Simulation summary

cyclo[C(CH2CH3)CH2CH2CHCHCH]* on Mo(111) was studied in RPBE//rev-vdW-DF2 (remark: the same calculation in rev-vdW-DF2 missed its lab check on binding energies), where its harmonic free energy of adsorption at 10 Pa and 200 °C equals 0.61 eV, its harmonic free energy of adsorption at 10 Pa and 300 °C equals 0.91 eV and its harmonic free energy of adsorption at 10 Pa and 400 °C equals 1.21 eV.
Within optB88-vdW//rev-vdW-DF2, CH4/Rh(111) (remark: the same calculation in rev-vdW-DF2 missed its lab check on binding energies) is found to have a harmonic free energy of adsorption at 10 Pa and 200 °C of 0.61 eV, a harmonic free energy of adsorption at 10 Pa and 300 °C of 0.76 eV and a harmonic free energy of adsorption at 10 Pa and 400 °C of 0.91 eV.
the ring species CH(SiH3)CHCHCHCH adsorbed on hexagonal-phase MoSi2(10-11) with Si as the outermost layer was studied in rev-vdW-DF2 (remark: this method missed its lab check on binding energies), where its harmonic free energy of adsorption at 10 Pa and 200 °C equals 0.19 eV, its harmonic free energy of adsorption at 10 Pa and 300 °C equals 0.47 eV and its harmonic free energy of adsorption at 10 Pa and 400 °C equals 0.75 eV.
adsorbed SiI3CH3 on the Si termination of C49-TiSi2(021) (indexed with a < c < b) was studied in rev-vdW-DF2 (remark: this method missed its lab check on binding energies), where its harmonic free energy of adsorption at 10 Pa and 200 °C equals 0.75 eV, its harmonic free energy of adsorption at 10 Pa and 300 °C equals 1.02 eV and its harmonic free energy of adsorption at 10 Pa and 400 °C equals 1.29 eV.
adsorbed HI on the Si-terminated (011) surface of MnP-type RhSi (axis convention b < a < c) was studied in r2SCAN+rVV10//rev-vdW-DF2 (remark: the same calculation in rev-vdW-DF2 missed its lab check on binding energies; some starts fell apart, so it may be short-lived), where its harmonic free energy of adsorption at 10 Pa and 200 °C equals 0.55 eV, its harmonic free energy of adsorption at 10 Pa and 300 °C equals 0.77 eV and its harmonic free energy of adsorption at 10 Pa and 400 °C equals 0.98 eV.
SiH3OCH(CH2N(CH3)2)(CH3) adsorbed on Ni(111) was studied in optB88-vdW//rev-vdW-DF2 (remark: the same calculation in rev-vdW-DF2 missed its lab check on binding energies), where its harmonic free energy of adsorption at 10 Pa and 200 °C equals 0.28 eV, its harmonic free energy of adsorption at 10 Pa and 300 °C equals 0.54 eV and its harmonic free energy of adsorption at 10 Pa and 400 °C equals 0.79 eV.
Within RPBE//rev-vdW-DF2, CH3NCH2* on Ni/Si-terminated NiSi(111) (remark: the same calculation in rev-vdW-DF2 missed its lab check on binding energies) is found to have a harmonic free energy of adsorption at 10 Pa and 200 °C of -0.06 eV, a harmonic free energy of adsorption at 10 Pa and 300 °C of 0.22 eV and a harmonic free energy of adsorption at 10 Pa and 400 °C of 0.50 eV.
AlF2I* on Al/Rh-terminated RhAl(110) was studied in optB88-vdW//rev-vdW-DF2 (remark: the same calculation in rev-vdW-DF2 missed its lab check on binding energies; a pose with a barely broken bond is lower; some starts fell apart, so it may be short-lived), where its harmonic free energy of adsorption at 10 Pa and 200 °C equals -0.75 eV, its harmonic free energy of adsorption at 10 Pa and 300 °C equals -0.47 eV and its harmonic free energy of adsorption at 10 Pa and 400 °C equals -0.20 eV.
Within r2SCAN+rVV10//rev-vdW-DF2, N2 adsorbed on the N termination of epsilon-TaN(10-11) (remark: the same calculation in rev-vdW-DF2 missed its lab check on binding energies) is found to have a harmonic free energy of adsorption at 10 Pa and 200 °C of -0.82 eV, a harmonic free energy of adsorption at 10 Pa and 300 °C of -0.57 eV and a harmonic free energy of adsorption at 10 Pa and 400 °C of -0.32 eV.
Within optB88-vdW//rev-vdW-DF2, SiO adsorbed on the Al-terminated Al3Ta(110) surface (remark: the same calculation in rev-vdW-DF2 missed its lab check on binding energies) is found to have a harmonic free energy of adsorption at 10 Pa and 200 °C of -0.91 eV, a harmonic free energy of adsorption at 10 Pa and 300 °C of -0.67 eV and a harmonic free energy of adsorption at 10 Pa and 400 °C of -0.42 eV.
Within r2SCAN+rVV10//rev-vdW-DF2, CH3F adsorbed on Al-terminated Al3Ti(110) (remark: the same calculation in rev-vdW-DF2 missed its lab check on binding energies) is found to have a harmonic free energy of adsorption at 10 Pa and 200 °C of 0.73 eV, a harmonic free energy of adsorption at 10 Pa and 300 °C of 0.93 eV and a harmonic free energy of adsorption at 10 Pa and 400 °C of 1.12 eV.
Within rev-vdW-DF2, MeCpH adsorbed on Ru(0001) (MeCpH: 1-methylcyclopentadiene) (remark: this method missed its lab check on binding energies) is found to have a harmonic free energy of adsorption at 10 Pa and 200 °C of -1.02 eV, a harmonic free energy of adsorption at 10 Pa and 300 °C of -0.73 eV and a harmonic free energy of adsorption at 10 Pa and 400 °C of -0.44 eV.